low-cristobalite SiO2(101) (single-silanol coverage: 4.9 nm⁻²), loss peak (mostly the O-H stretch of weakly hydrogen-bonded OH bonded to Si; the higher in wavenumber of 2 such) in the infrared difference spectrum (after less before, reacting groups only, field normal to the surface, 20 cm-1 line width) of the step O-HfI3* + H → O-HfI2* + HI (earlier: HfI4 binds at O-H and loses I as HI), A_cell = 1.6 nm²; r2SCAN+rVV10 (remark: not checked against measurements; the product may have lower forms); loss of infrared intensity per cell, expressed as that of a single line of equal height 130 km/mol
amorphous InGaZnO4 with 6.9 OH per nm², loss peak (mostly the symmetric C-H stretch of CH3 bonded to C) in the infrared difference spectrum (after less before, reacting groups only, field normal to the surface, 20 cm-1 line width) of the step O-H* + O-SiH2(NEt2)* → (O)2SiH2* + HNEt2 (earlier: SiH2(NEt2)2 binds at O-H and loses NEt2 as HNEt2), 1.2 nm² cell; r2SCAN+rVV10 (remark: not checked against measurements; one small patch, and a learned potential made the glass; the product may have lower forms); loss of infrared intensity per cell, expressed as that of a single line of equal height 9.7 km/mol
amorphous Si3N4 with surface NH2 (4.3 nm⁻²) and NH (4.3 nm⁻²), loss peak (mostly the scissor of NH2 bonded to Si; the lower in wavenumber of 2 such) in the infrared difference spectrum (after less before, reacting groups only, field normal to the surface, 20 cm-1 line width) of the step N-H* + Hf(NMe2)4 → N-Hf(NMe2)3* + HNMe2, A_cell = 1.2 nm²; r2SCAN+rVV10 (remark: not checked against measurements; one small patch, and a learned potential made the glass; the product may have lower forms); loss of infrared intensity per cell, expressed as that of a single line of equal height 19 km/mol
bare Mo(110) surface, loss peak (mostly the antisymmetric C-H stretch of CH3 bonded to Si) in the infrared difference spectrum (after less before, reacting groups only, field normal to the surface, 20 cm-1 line width) of the step F* + SiMe3* → SiMe3F (earlier: SiMe3F dissociates at its bond to F), A_cell = 1.1 nm²; r2SCAN+rVV10 (remark: not checked against measurements; the product may have lower forms); loss of infrared intensity per cell, expressed as that of a single line of equal height 3.7 km/mol